First-principles data

BaMgBiH (P3m1) was studied in DFT (LDA), where its calculated direct band gap equals 1.617 eV.